Relaxed structures from a DFT study of these cases:
- C on O's site with added H near the interface of amorphous SiO2 on amorphous InGaZnO4 (model 2)
- C on O's site near the interface of amorphous SiO2 on amorphous InGaZnO4 (model 2)

They can include metastable forms and reference structures, such as a clean host or a free molecule. Learned potentials proposed many of the starting structures, and made any amorphous part.

A periodic cell (CGa20HIn20O149Si35Zn20, net moment 1 μB), relaxed in r2SCAN:
246
Lattice="11 0 0 0 11 0 0 0 26.7144" pbc="T T T"
In 10.987 9.056 0.048
In 8.395 5.816 0.08
Zn 9.017 1.178 0.24
O 6.984 1.471 0.158
O 3.515 9.074 0.151
O 7.238 3.974 0.517
Zn 10.72 3.533 0.595
O 6.694 6.934 0.721
O 6.793 9.512 0.892
Zn 5.894 0.201 1.001
O 9.738 10.562 0.989
Ga 2.533 10.536 1.109
Zn 2.65 7.584 1.236
O 9.714 7.82 1.248
Zn 2.356 2.544 1.723
O 3.943 6.256 1.656
O 4.215 0.085 1.788
O 9.54 2.433 1.794
O 1.426 9.189 1.808
O 1.022 4.08 1.988
O 9.072 5.345 2.068
O 1.608 0.856 2.165
In 8.484 9.242 2.248
Zn 10.703 6.584 2.309
Zn 10.55 0.725 2.454
In 7.871 3.458 2.564
In 5.701 6.685 2.566
O 3.56 3.346 2.911
O 1.476 6.845 2.942
In 2.829 5.245 3.15
O 6.585 2.015 3.339
O 7.453 7.67 3.419
Ga 4.545 10.299 3.459
O 8.915 10.825 3.537
O 6.733 5.09 3.609
Ga 1.627 8.619 3.632
In 0.019 3.594 3.733
O 3.536 8.781 3.678
O 6.344 10.216 3.747
Ga 8.468 6.006 3.801
Zn 4.802 2.415 4.008
O 0.125 1.643 4.248
Zn 1.882 0.845 4.289
O 10.042 6.809 4.335
Ga 7.336 0.691 4.422
O 9.126 4.095 4.37
O 4.426 6.281 4.377
O 3.828 0.654 4.49
O 0.88 10.031 4.617
O 1.537 4.619 5.019
Zn 6.891 8.716 5.087
Zn 10.047 0.099 5.159
Ga 5.71 5.176 5.309
Ga 3.732 7.739 5.432
O 1.81 7.829 5.5
O 8.599 1.365 5.642
O 4.542 3.668 5.572
In 0.297 6.342 5.914
O 6.685 6.775 6.044
O 5.022 9.045 5.959
Ga 2.749 3.621 6.135
O 8.287 9.609 6.121
O 6.141 0.991 6.214
O 2.31 1.814 6.287
In 8.987 3.262 6.388
O 7.017 4.259 6.381
In 4.27 0.097 6.508
Ga 1.046 9.505 6.468
O 10.954 0.007 6.93
O 9.537 5.347 6.95
O 4.066 6.653 6.975
Zn 6.114 2.724 7.226
O 2.659 9.884 7.249
Zn 7.818 0.401 7.298
Ga 7.749 5.855 7.273
Ga 0.841 1.521 7.439
O 10.827 3.061 7.443
Zn 5.628 7.771 7.45
O 10.827 8.381 7.484
Ga 8.99 8.847 7.61
O 1.215 6.162 7.828
O 2.825 4.091 7.907
O 7.995 2.269 8.137
Ga 3.028 5.952 8.29
Zn 10.934 4.732 8.39
O 8.148 7.409 8.371
O 4.389 0.583 8.584
O 8.26 10.104 8.826
Zn 3.262 2.486 8.94
O 5.375 3.056 8.963
O 7.133 5.242 8.979
O 1.599 1.376 9.117
Ga 0.573 7.619 9.134
O 5.359 8.658 9.06
In 3.519 9.658 9.135
O 2.467 7.708 9.539
O 10.434 6.242 9.658
O 4.167 5.772 9.791
Ga 8.502 2.557 9.868
Ga 5.627 4.623 9.89
Ga 8.619 5.961 9.871
O 9.883 1.365 10.109
Zn 9.655 10.482 10.148
In 6.946 8.882 10.334
In 5.294 1.327 10.36
H 0.74 4.789 10.363
O 0.015 9.03 10.431
Ga 0.551 2.008 10.512
O 9.02 4.194 10.604
O 3.771 2.636 10.884
C 1.016 3.858 10.857
O 3.305 10.511 10.998
O 7.25 1.968 11.139
Ga 3.717 7.048 11.14
O 8.026 7.111 11.184
O 5.914 10.561 11.32
O 8.526 9.726 11.642
Ga 2.754 3.878 11.715
O 6.004 4.747 11.701
In 1.444 10.003 11.709
O 5.351 7.842 11.851
O 0.816 1.014 12.065
Zn 10.228 4.582 12.098
O 3.111 5.661 12.311
In 9.67 8.055 12.305
O 2.718 8.223 12.287
In 7.398 0.291 12.604
Zn 6.995 3.361 12.6
O 10.802 6.341 12.591
In 4.335 9.668 12.703
In 6.749 6.394 12.763
Zn 1.499 6.934 13.138
O 0.316 9.018 13.369
O 2.713 3.347 13.489
O 6.172 1.947 13.607
O 8.178 4.668 13.552
O 10.385 3.382 13.735
O 2.43 10.504 13.778
O 8.898 0.65 13.894
In 1.048 2.023 13.852
O 8.211 7.531 13.871
O 5.646 10.534 14.108
In 3.545 5.048 14.299
O 5.365 6.195 14.421
Si 1.157 9.853 14.509
Si 9.196 4.014 14.672
Si 5.608 1.018 14.808
O 0.163 0.059 15.001
O 2.191 6.481 15.073
Si 9.522 10.951 15.171
O 4.137 1.457 15.311
Si 8.194 8.071 15.398
O 9.037 9.433 15.386
O 8.283 2.994 15.531
O 4.061 8.203 15.599
O 1.638 2.435 15.736
Si 5.345 7.219 15.71
O 9.877 4.977 15.807
O 6.623 8.168 15.808
O 1.492 8.925 15.779
Si 2.553 7.745 16.045
O 6.589 1.089 16.112
Si 3.155 2.398 16.165
O 3.911 3.956 16.176
O 9.189 0.735 16.54
Si 7.976 1.794 16.564
O 8.832 7.172 16.558
O 5.136 6.197 16.955
Si 9.406 5.789 17.133
Si 4.677 4.728 17.447
O 2.586 7.494 17.628
O 3.161 1.982 17.712
O 5.93 3.865 17.904
O 8.27 4.993 17.96
O 7.954 2.347 18.079
O 10.566 6.157 18.195
O 0.738 0.804 18.414
Si 7.408 3.778 18.57
O 3.641 4.846 18.653
Si 2.002 1.793 18.811
Si 2.588 7.926 19.19
O 1.382 3.21 19.279
O 9.844 9.794 19.257
O 2.999 9.467 19.439
Si 10.845 0.061 19.561
Si 10.866 6.566 19.742
O 1.134 7.557 19.767
O 2.866 1.094 19.994
O 3.648 7.054 20.025
O 7.376 3.833 20.176
Si 3.808 5.462 20.152
O 9.932 1.154 20.359
O 9.694 7.447 20.452
Si 2.549 10.602 20.521
O 0.146 5.18 20.552
Si 9.282 9.009 20.611
O 0.952 10.488 20.611
Si 1.268 4.01 20.683
O 5.279 5.255 20.705
O 2.677 4.74 21.042
O 7.689 9.068 20.968
Si 6.489 4.453 21.384
Si 9.387 0.612 21.797
O 0.993 2.878 21.802
O 9.815 10.001 21.84
O 7.763 0.563 21.885
O 3.179 10.466 21.972
Si 7.23 10.039 22.219
O 5.833 3.268 22.257
O 7.338 5.485 22.255
O 5.64 9.9 22.317
O 10.028 1.54 22.949
Si 4.381 10.621 23.017
Si 0.455 2.281 23.194
O 4.841 1.122 23.377
O 9.621 5.015 23.395
O 8.802 7.43 23.356
Si 8.258 5.902 23.515
Si 5.279 2.647 23.62
O 7.835 9.764 23.706
O 1.374 1.228 24.034
O 3.93 3.385 24.19
O 0.467 3.5 24.238
O 0.941 6.028 24.277
Si 8.862 8.693 24.372
O 3.864 9.934 24.374
Si 10.775 4.92 24.496
O 6.442 2.828 24.747
O 3.212 7.366 24.815
O 10.302 9.195 24.823
O 7.553 5.655 24.917
Si 2.049 6.394 25.399
O 5.573 8.36 25.44
Si 3.988 8.684 25.377
Si 1.198 1.28 25.661
Si 3.45 3.542 25.725
O 8.149 8.21 25.776
O 2.737 4.976 25.924
O 10.228 4.937 26.043
O 10.776 1.847 26.193
O 2.373 2.373 26.256
O 1.522 10.821 26.267
Si 6.362 2.926 26.369
Si 6.729 8.283 26.535
O 1.288 7.171 26.596
O 4.755 3.196 26.667

A periodic cell (CGa20HIn20O149Si35Zn20, charge -1), relaxed in r2SCAN:
246
Lattice="11 0 0 0 11 0 0 0 26.7144" pbc="T T T"
O 6.99 1.456 0.135
In 8.413 5.812 0.11
O 3.511 9.042 0.144
In 10.998 9.021 0.056
Zn 9.023 1.137 0.219
O 7.239 3.967 0.531
Zn 10.709 3.503 0.62
O 6.71 6.938 0.738
O 6.803 9.515 0.903
O 9.747 10.523 0.976
Zn 5.936 0.229 1.086
Ga 2.542 10.511 1.104
Zn 2.662 7.552 1.243
O 9.722 7.771 1.257
Zn 2.335 2.535 1.734
O 3.962 6.23 1.675
O 4.226 0.031 1.795
O 9.516 2.381 1.76
O 1.431 9.165 1.805
O 1.001 4.053 2.02
O 1.616 0.832 2.146
O 9.081 5.309 2.086
Zn 10.705 6.536 2.346
In 8.49 9.204 2.255
Zn 10.552 0.712 2.441
In 7.884 3.416 2.572
In 5.72 6.653 2.584
O 3.564 3.327 2.902
O 1.49 6.818 2.917
In 2.844 5.229 3.184
O 6.579 1.942 3.28
O 7.478 7.621 3.444
Ga 4.548 10.238 3.466
O 8.928 10.795 3.518
O 6.743 5.048 3.618
Ga 1.619 8.571 3.636
O 3.524 8.731 3.687
O 6.353 10.16 3.732
In 0.063 3.602 3.82
Ga 8.489 5.957 3.832
Zn 4.805 2.369 3.987
O 0.142 1.619 4.22
Zn 1.898 0.813 4.28
Ga 7.337 0.644 4.41
O 9.126 4.045 4.372
O 4.432 6.251 4.401
O 10.076 6.712 4.395
O 3.843 0.611 4.474
O 0.902 10 4.604
O 1.565 4.62 5.049
Zn 10.062 0.082 5.145
Zn 6.876 8.662 5.115
Ga 5.717 5.131 5.31
O 4.56 3.622 5.547
Ga 3.713 7.709 5.453
O 1.785 7.769 5.519
O 8.607 1.338 5.605
O 5.021 9.007 5.953
Ga 2.767 3.588 6.131
In 0.237 6.324 6.109
O 6.642 6.738 6.081
O 8.306 9.576 6.077
O 6.153 0.957 6.173
O 2.348 1.773 6.258
In 9.012 3.226 6.396
O 7.027 4.221 6.375
In 4.282 0.074 6.505
Ga 1.076 9.474 6.456
O 10.969 10.963 6.912
O 9.522 5.288 7.041
O 3.971 6.659 7.014
Zn 6.12 2.684 7.218
O 2.682 9.868 7.242
Zn 7.824 0.38 7.267
O 10.899 3.015 7.322
Ga 7.719 5.8 7.286
Ga 0.883 1.468 7.429
O 10.861 8.323 7.435
Zn 5.564 7.71 7.498
Ga 9.047 8.862 7.568
O 2.871 4.096 7.875
O 8.003 2.236 8.087
O 1.051 6.082 8.104
Ga 2.947 5.955 8.346
O 8.259 7.392 8.312
O 4.431 0.605 8.569
Zn 10.886 4.476 8.648
O 8.323 10.117 8.774
Zn 3.307 2.481 8.932
O 5.419 3.06 8.953
O 6.963 5.446 8.987
O 5.396 8.733 9.038
O 1.662 1.349 9.092
Ga 0.624 7.777 9.214
In 3.519 9.712 9.162
O 2.529 7.749 9.523
H 1.668 4.237 9.669
Ga 8.559 2.663 9.78
O 4.092 5.754 9.826
Ga 8.584 6.167 9.792
O 9.27 4.396 9.948
Ga 5.572 4.633 9.907
Zn 9.782 10.585 10.016
O 9.94 1.489 10.081
O 0.379 9.482 10.096
O 10.338 6.908 10.236
In 6.977 8.957 10.324
In 5.317 1.361 10.39
Ga 0.644 2.089 10.491
C 1.105 3.966 10.571
O 3.841 2.724 10.878
O 3.447 10.607 11.029
O 7.343 2.125 11.1
Ga 3.689 7.085 11.15
O 7.892 7.167 11.188
O 6.051 10.632 11.316
Zn 10.961 5.248 11.436
O 8.681 9.77 11.529
Ga 2.717 3.916 11.679
O 5.978 4.773 11.708
In 1.522 10.175 11.711
O 5.304 7.89 11.859
O 0.861 1.14 12.074
O 3.06 5.717 12.315
In 9.643 8.032 12.277
O 2.691 8.304 12.257
In 7.583 0.399 12.479
Zn 6.964 3.415 12.653
In 4.37 9.686 12.73
In 6.709 6.426 12.787
O 10.78 6.415 12.887
Zn 1.496 7.106 13.224
O 0.299 9.143 13.304
O 6.219 1.879 13.522
O 2.646 3.413 13.459
O 8.04 4.763 13.604
O 10.287 3.385 13.728
O 2.457 10.536 13.786
O 8.938 0.673 13.899
In 0.929 2.172 13.873
O 8.157 7.649 13.859
O 5.621 10.503 14.155
In 3.498 5.095 14.28
O 5.306 6.27 14.432
Si 1.151 9.917 14.481
Si 9.158 4.092 14.612
Si 5.637 1.006 14.765
O 0.18 0.113 15.028
O 2.194 6.532 15.106
Si 9.542 10.996 15.193
O 4.184 1.542 15.252
Si 8.173 8.138 15.401
O 9.032 9.492 15.445
O 8.229 3.087 15.52
O 4.04 8.281 15.644
O 1.66 2.477 15.738
Si 5.316 7.283 15.725
O 1.455 8.957 15.744
O 9.851 5.029 15.782
O 6.604 8.215 15.838
O 6.61 1.113 16.074
Si 3.182 2.43 16.13
Si 2.533 7.808 16.06
O 3.91 4.005 16.165
O 9.208 0.829 16.531
Si 7.973 1.867 16.528
O 8.809 7.218 16.551
O 5.106 6.259 16.972
Si 9.399 5.833 17.104
Si 4.668 4.776 17.434
O 2.542 7.556 17.645
O 3.196 1.983 17.677
O 5.93 3.932 17.896
O 8.286 5.045 17.979
O 7.934 2.392 18.061
O 10.572 6.207 18.165
O 0.767 0.805 18.404
Si 7.409 3.826 18.554
O 3.637 4.864 18.652
Si 2.036 1.802 18.776
Si 2.579 7.946 19.21
O 1.403 3.211 19.257
O 9.885 9.796 19.253
O 2.997 9.483 19.474
Si 10.867 0.08 19.555
Si 10.862 6.571 19.72
O 1.136 7.557 19.805
O 2.9 1.115 19.97
O 3.653 7.069 20.023
Si 3.801 5.475 20.15
O 7.366 3.863 20.167
O 9.927 1.161 20.34
O 9.691 7.449 20.443
O 0.13 5.168 20.512
Si 2.565 10.642 20.531
Si 9.297 9.014 20.597
O 0.967 10.547 20.635
Si 1.264 4.011 20.657
O 5.259 5.26 20.736
O 2.658 4.76 21.033
O 7.703 9.079 20.953
Si 6.481 4.452 21.387
Si 9.395 0.617 21.781
O 0.993 2.881 21.784
O 9.825 10.006 21.828
O 7.772 0.566 21.881
O 3.203 10.524 21.981
O 5.837 3.246 22.247
Si 7.246 10.039 22.213
O 7.323 5.467 22.286
O 5.655 9.893 22.314
O 10.039 1.539 22.934
Si 4.406 10.619 23.029
Si 0.467 2.277 23.18
O 4.892 1.104 23.424
O 9.619 5.008 23.41
O 8.791 7.422 23.359
Si 8.255 5.893 23.535
Si 5.304 2.642 23.626
O 7.856 9.764 23.698
O 1.384 1.222 24.02
O 3.944 3.37 24.186
O 0.474 3.491 24.228
O 0.944 6.012 24.279
Si 8.869 8.684 24.376
O 3.873 9.905 24.363
Si 10.778 4.904 24.507
O 6.468 2.857 24.745
O 3.226 7.342 24.804
O 10.319 9.164 24.823
O 7.566 5.66 24.946
Si 2.06 6.375 25.395
O 5.583 8.344 25.448
Si 3.997 8.66 25.375
Si 1.208 1.264 25.651
Si 3.461 3.522 25.723
O 8.154 8.223 25.783
O 2.751 4.959 25.919
O 10.237 4.912 26.054
O 10.786 1.826 26.181
O 2.379 2.36 26.246
O 1.541 10.804 26.251
Si 6.377 2.921 26.37
Si 6.736 8.286 26.549
O 1.304 7.151 26.591
O 4.766 3.177 26.661

A periodic cell (CGa20HIn20O149Si35Zn20, charge +4, net moment 1 μB), relaxed in r2SCAN:
246
Lattice="11 0 0 0 11 0 0 0 26.7144" pbc="T T T"
In 8.325 5.791 0.007
O 3.471 9.115 0.059
Zn 8.944 1.193 0.175
O 6.923 1.466 0.183
O 7.169 3.988 0.535
Zn 10.659 3.522 0.598
O 6.64 6.925 0.697
Zn 5.793 0.138 0.867
O 6.775 9.497 0.862
O 9.719 10.581 0.969
Ga 2.514 10.54 1.06
Zn 2.666 7.613 1.189
O 9.761 7.852 1.251
Zn 2.279 2.623 1.677
O 3.932 6.3 1.709
O 4.174 0.075 1.795
O 9.464 2.404 1.77
O 1.449 9.199 1.814
O 0.921 4.118 2.024
O 9.02 5.401 2.038
O 1.549 0.891 2.113
Zn 10.734 6.524 2.233
In 8.474 9.205 2.187
Zn 10.514 0.772 2.411
In 7.86 3.529 2.537
In 5.709 6.722 2.57
O 3.407 3.353 3.008
O 1.465 6.862 2.957
In 2.828 5.306 3.202
O 6.553 2.119 3.365
O 7.441 7.728 3.432
O 8.968 10.85 3.44
Ga 4.514 10.37 3.495
Ga 1.597 8.62 3.627
O 6.742 5.158 3.675
In 0.056 3.627 3.841
Ga 8.481 6.069 3.782
O 3.5 8.861 3.772
O 6.317 10.287 3.803
Zn 4.766 2.49 4.005
Zn 1.842 0.791 4.128
Ga 7.424 0.728 4.182
O 0.096 1.621 4.229
O 9.109 4.09 4.349
O 10.069 6.79 4.336
O 4.442 6.354 4.434
O 3.758 0.741 4.498
O 0.819 10.04 4.612
O 1.54 4.668 5.106
Zn 6.868 8.779 5.115
Zn 9.992 0.089 5.214
Ga 5.717 5.264 5.348
Ga 3.721 7.825 5.464
O 8.459 1.337 5.604
O 4.548 3.721 5.64
O 1.783 7.849 5.55
In 0.266 6.397 5.993
O 8.44 9.579 5.974
O 5.028 9.108 6.052
Ga 2.756 3.689 6.204
O 6.709 6.876 6.173
In 8.872 3.285 6.316
Ga 1.048 9.551 6.44
O 6.963 4.366 6.496
In 4.091 0.346 6.574
O 5.973 1.105 6.57
O 2.417 1.877 6.564
O 9.528 5.4 6.938
O 10.976 0.07 6.995
O 3.979 6.705 7.029
O 10.804 3.051 7.161
O 2.657 9.947 7.193
Zn 7.701 0.513 7.282
Zn 5.949 2.888 7.269
Ga 7.811 5.948 7.336
Ga 0.832 1.594 7.539
Zn 5.553 7.803 7.476
O 10.899 8.453 7.516
Ga 9.098 8.953 7.524
O 2.75 4.235 7.962
O 0.953 6.17 8.098
O 8.005 2.388 8.152
Zn 10.868 4.583 8.298
Ga 2.875 6.061 8.333
O 8.388 7.523 8.5
O 8.409 10.287 8.665
O 4.133 0.603 8.83
In 3.558 9.585 8.996
O 5.191 3.167 9.113
O 7.368 5.344 9.077
Zn 3.078 2.748 9.176
Ga 0.678 7.935 9.24
O 5.397 8.492 9.229
O 1.298 1.839 9.37
O 2.551 7.675 9.381
Ga 5.821 4.79 9.746
Ga 8.574 2.907 9.793
Zn 10.02 10.781 9.773
O 9.666 4.463 9.889
O 4.226 5.822 9.879
Ga 8.976 6.251 9.926
O 0.726 9.822 9.952
In 7.243 8.98 10.173
In 5.46 1.36 10.264
O 10.554 7.216 10.524
O 9.757 1.63 10.591
H 1.024 5.155 10.636
Ga 0.4 2.546 10.891
Ga 4.087 7.495 10.898
O 7.231 2.441 11.053
O 2.955 3.421 11.053
O 3.442 9.273 11.11
O 6.413 10.71 11.142
O 8.959 9.911 11.237
O 8.074 7.177 11.265
C 0.708 4.472 11.444
In 1.901 10.714 11.421
Ga 3.938 4.826 11.631
O 5.898 4.934 11.614
O 3.931 0.806 11.708
O 5.595 7.978 11.941
In 8.073 0.754 12.166
O 1.11 1.494 12.282
O 3.182 6.4 12.334
In 9.64 8.305 12.29
In 4.878 9.946 12.508
O 0.641 4.956 12.591
In 3.09 2.241 12.878
Zn 6.537 3.453 12.865
In 6.897 6.509 12.885
Zn 1.42 6.756 13.188
O 4.321 3.903 13.299
O 0.444 8.449 13.382
O 2.351 10.266 13.43
O 6.413 1.639 13.502
O 7.889 4.696 13.644
O 9.72 2.809 13.793
O 8.628 10.716 13.802
O 8.418 7.652 13.951
Zn 0.323 1.949 14.142
Si 1.159 9.665 14.301
O 5.438 10.343 14.358
In 3.767 5.427 14.502
O 5.543 6.479 14.509
O 2.047 2.786 14.671
Si 8.882 3.868 14.684
O 0.085 10.883 14.651
Si 5.723 0.852 14.774
O 4.261 1.615 15.055
O 2.208 6.598 15.099
Si 9.484 10.708 15.136
O 7.824 3.08 15.644
Si 8.339 8.022 15.556
O 1.618 9.06 15.713
Si 3.181 2.548 15.831
O 9.837 4.694 15.757
O 4.139 8.229 15.844
O 9.32 9.27 15.839
Si 5.497 7.363 15.902
O 6.786 8.295 15.975
O 6.569 0.891 16.148
Si 2.589 7.85 16.142
O 9.23 0.901 16.177
O 3.952 4.013 16.167
Si 7.887 1.737 16.546
O 8.748 6.838 16.525
O 5.263 6.168 16.996
O 2.501 1.985 17.128
Si 9.446 5.53 17.132
Si 4.77 4.703 17.489
O 2.458 7.499 17.681
O 5.973 3.765 17.913
O 7.933 2.121 18.106
O 8.406 4.721 18.052
O 10.608 6.04 18.138
O 0.458 0.771 18.278
Si 1.75 1.746 18.543
Si 7.436 3.574 18.622
O 3.65 4.777 18.61
O 1.262 3.147 19.172
O 9.788 9.713 19.248
Si 2.517 7.861 19.272
Si 10.723 0.026 19.533
O 2.849 1.018 19.479
O 2.979 9.379 19.52
Si 10.811 6.47 19.715
O 1.06 7.486 19.825
O 3.587 6.943 20.037
Si 3.765 5.354 20.138
O 7.337 3.641 20.216
O 9.807 1.093 20.349
O 9.607 7.347 20.382
Si 2.54 10.691 20.366
O 0.081 5.083 20.53
O 0.942 10.605 20.526
Si 1.195 3.902 20.614
Si 9.224 8.916 20.592
O 5.243 5.127 20.669
O 2.621 4.594 20.969
O 7.635 8.986 20.963
Si 6.443 4.336 21.377
O 0.942 2.756 21.73
Si 9.328 0.527 21.798
O 9.786 9.915 21.813
O 3.212 10.856 21.805
O 7.709 0.482 21.907
O 7.299 5.41 22.2
O 5.55 9.869 22.248
Si 7.144 9.966 22.188
O 5.777 3.186 22.285
O 9.992 1.45 22.945
Si 4.324 10.649 22.942
Si 0.413 2.21 23.146
O 8.79 7.364 23.34
O 9.564 4.944 23.384
Si 8.215 5.842 23.445
O 4.888 1.037 23.552
Si 5.251 2.596 23.666
O 7.729 9.66 23.688
O 1.336 1.189 24.032
O 3.881 3.326 24.21
O 0.434 3.452 24.181
O 3.692 9.81 24.171
O 0.882 5.99 24.299
Si 8.798 8.639 24.341
Si 10.732 4.858 24.472
O 6.407 2.869 24.787
O 3.192 7.288 24.837
O 10.22 9.195 24.817
O 7.469 5.628 24.85
Si 3.926 8.671 25.277
Si 2.005 6.344 25.405
O 5.528 8.42 25.398
Si 1.128 1.267 25.642
Si 3.396 3.503 25.732
O 8.11 8.126 25.762
O 2.673 4.929 25.962
O 10.158 4.888 26.021
O 10.713 1.842 26.189
O 2.307 2.342 26.282
O 1.435 10.802 26.268
Si 6.294 2.924 26.397
Si 6.675 8.268 26.492
O 1.263 7.151 26.611
O 4.685 3.163 26.709
In 0.014 9.039 26.71

A periodic cell (CGa20HIn20O149Si35Zn20, charge +3), relaxed in r2SCAN:
246
Lattice="11 0 0 0 11 0 0 0 26.7144" pbc="T T T"
In 8.39 5.898 0.087
Zn 8.968 1.179 0.181
O 6.953 1.53 0.174
Zn 10.676 3.538 0.596
O 7.175 4.043 0.568
O 6.6 6.967 0.672
Zn 5.811 0.204 0.825
O 6.716 9.524 0.845
O 9.697 10.53 0.897
Ga 2.511 10.521 0.994
Zn 2.68 7.61 1.119
O 9.694 7.762 1.166
O 4.182 0.051 1.724
Zn 2.312 2.57 1.676
O 3.897 6.275 1.678
O 9.521 2.412 1.818
O 1.469 9.159 1.754
O 0.966 4.086 2.02
O 1.578 0.842 2.075
O 9.04 5.362 2.099
In 8.459 9.208 2.113
Zn 10.56 0.703 2.328
Zn 10.687 6.56 2.279
In 7.86 3.493 2.536
In 5.678 6.669 2.545
O 3.44 3.301 2.998
O 1.419 6.833 2.967
In 2.777 5.249 3.135
O 6.588 2.051 3.353
O 7.424 7.678 3.372
Ga 4.548 10.297 3.388
O 8.994 10.779 3.447
Ga 1.667 8.588 3.565
O 6.717 5.098 3.652
O 3.563 8.773 3.704
In 10.997 3.559 3.777
Ga 8.442 6.028 3.813
O 6.339 10.243 3.755
Zn 4.794 2.414 4.015
Zn 1.925 0.756 4.067
Ga 7.475 0.663 4.17
O 0.208 1.604 4.265
O 9.096 4.08 4.407
O 4.396 6.272 4.43
O 9.98 6.818 4.418
O 3.83 0.624 4.469
O 0.924 9.988 4.56
O 1.501 4.668 5.041
Zn 6.841 8.687 5.009
Zn 10.093 0.12 5.096
Ga 5.702 5.152 5.322
O 4.528 3.693 5.548
Ga 3.736 7.717 5.469
O 1.827 7.788 5.547
O 8.514 1.295 5.605
Ga 2.749 3.683 6.047
In 0.249 6.36 5.975
O 5.04 9.018 5.986
O 8.213 9.59 6.037
O 6.681 6.709 6.076
O 2.555 1.84 6.437
In 8.925 3.212 6.359
Ga 1.084 9.455 6.39
In 4.252 0.051 6.496
O 6.016 1.08 6.566
O 6.928 4.211 6.555
O 10.993 10.951 6.875
O 10.945 3.011 6.971
O 9.543 5.3 7.128
O 4.059 6.721 7.148
Zn 7.714 0.336 7.182
Ga 0.89 1.479 7.271
Ga 7.737 5.759 7.3
O 2.661 9.844 7.277
O 10.783 8.324 7.359
Zn 5.677 7.811 7.473
Ga 8.991 8.829 7.453
Zn 6.169 2.7 7.603
O 2.807 4.141 7.871
O 1.124 6.228 8.028
O 8.055 2.413 8.242
Zn 0.095 4.417 8.262
O 8.026 7.448 8.268
Zn 3.419 2.337 8.394
Ga 2.975 5.954 8.366
O 4.318 0.553 8.736
O 8.374 10.142 8.691
O 1.736 1.518 8.949
Ga 0.583 7.766 9.098
O 5.388 8.733 9.101
O 7.287 5.195 9.247
In 3.467 9.606 9.174
O 5.265 2.965 9.43
O 10.093 1.448 9.733
O 2.581 7.577 9.707
Ga 8.543 6.477 9.811
Zn 9.945 10.53 9.819
Ga 8.721 2.63 9.921
O 0.639 9.522 9.894
O 3.942 5.354 10.112
C 0.029 4.501 10.224
Ga 5.771 4.584 10.15
O 10.153 7.259 10.169
In 7.05 9.239 10.175
Ga 0.731 1.889 10.358
H 0.256 5.507 10.569
In 4.754 1.22 10.701
O 9.738 4.183 10.767
O 1.047 3.676 10.947
O 3.394 10.493 11.142
Ga 2.916 4.143 11.228
O 7.716 7.375 11.2
Ga 3.435 7.049 11.336
O 7.742 2.208 11.4
O 8.82 9.882 11.41
O 6.053 10.688 11.425
O 3.344 2.47 11.739
In 1.441 9.98 11.775
O 0.667 0.926 11.881
O 5.069 7.76 11.903
O 6.097 4.717 11.969
In 9.533 8.08 12.307
O 2.847 5.553 12.443
In 7.733 0.421 12.505
O 2.591 8.291 12.537
Zn 10.064 4.665 12.708
O 10.707 6.43 12.817
In 6.546 6.574 12.786
In 4.44 9.584 12.76
Zn 7.129 3.344 12.928
In 1.487 1.963 13.435
O 0.232 9.135 13.408
Zn 1.238 7.205 13.542
O 6.263 1.744 13.586
O 10.736 3.077 13.905
O 8.524 4.262 13.939
O 8.16 7.368 13.871
O 2.059 10.964 13.904
O 8.401 10.651 14.216
O 5.392 10.398 14.308
In 3.49 5.254 14.404
O 5.318 6.297 14.527
O 2.535 3.37 14.559
Si 0.933 10.045 14.629
Si 5.602 0.905 14.827
Si 9.571 3.508 14.991
O 2.163 6.626 15.207
O 4.148 1.508 15.258
O 10.802 10.963 15.291
Si 8.258 7.646 15.489
Si 9.287 10.374 15.503
O 8.751 2.345 15.727
O 9.39 8.762 15.728
O 1.594 9.089 15.731
O 4.12 8.278 15.756
Si 3.314 2.711 15.858
Si 5.396 7.294 15.867
O 6.752 8.127 15.889
O 10.243 4.487 16.11
O 6.458 1.119 16.176
O 4.238 4.054 16.191
Si 2.585 7.907 16.163
O 8.572 6.377 16.407
Si 7.926 1.405 16.776
O 8.713 0.008 16.863
O 2.292 2.282 16.984
O 5.228 6.295 17.115
Si 9.57 5.43 17.268
Si 4.91 4.777 17.544
O 2.521 7.615 17.715
O 6.215 3.973 17.921
O 0.413 0.908 18.235
O 7.857 2.045 18.24
O 10.587 6.294 18.175
O 8.727 4.529 18.288
Si 1.706 1.888 18.452
O 3.765 4.724 18.646
Si 7.551 3.543 18.747
O 1.256 3.245 19.188
O 2.869 1.099 19.27
Si 2.592 7.949 19.308
O 9.863 9.79 19.265
Si 10.743 0.143 19.517
O 3.06 9.464 19.565
Si 10.86 6.612 19.77
O 1.138 7.591 19.88
O 3.66 6.976 20.002
Si 3.817 5.386 20.149
O 9.817 1.195 20.34
O 7.352 3.62 20.326
Si 2.602 10.842 20.289
O 0.11 5.192 20.526
O 9.672 7.466 20.468
O 1.006 10.77 20.475
Si 1.205 3.996 20.629
Si 9.274 9.032 20.616
O 5.277 5.159 20.719
O 7.678 9.1 20.934
O 2.639 4.676 20.972
Si 6.43 4.324 21.458
O 3.296 0.087 21.713
O 0.948 2.855 21.742
Si 9.334 0.637 21.793
O 9.829 10.042 21.817
O 7.715 0.58 21.886
O 5.564 9.955 22.182
Si 7.16 10.057 22.166
O 5.71 3.146 22.284
O 7.248 5.368 22.333
O 9.982 1.566 22.938
Si 4.331 10.71 22.893
Si 0.419 2.288 23.154
O 8.696 7.398 23.322
O 9.561 4.994 23.414
Si 8.191 5.865 23.54
O 4.905 1.026 23.645
Si 5.241 2.599 23.702
O 7.748 9.744 23.652
O 1.331 1.234 24.008
O 3.651 9.777 24.024
O 3.865 3.33 24.214
O 0.445 3.5 24.21
O 0.889 6.019 24.255
Si 8.777 8.676 24.314
Si 10.731 4.906 24.492
O 10.232 9.16 24.745
O 6.409 2.928 24.788
O 3.212 7.278 24.765
O 7.517 5.665 24.965
Si 3.915 8.683 25.182
O 5.52 8.466 25.325
Si 2.014 6.363 25.358
Si 1.128 1.287 25.625
Si 3.393 3.524 25.738
O 8.081 8.237 25.749
O 2.667 4.95 25.94
O 10.202 4.936 26.052
O 10.717 1.862 26.184
O 1.425 10.812 26.215
O 2.316 2.35 26.272
Si 6.316 2.994 26.402
Si 6.635 8.306 26.459
O 1.276 7.18 26.551
O 4.695 3.204 26.705
In 10.965 9.025 26.652
O 3.453 9.126 26.673
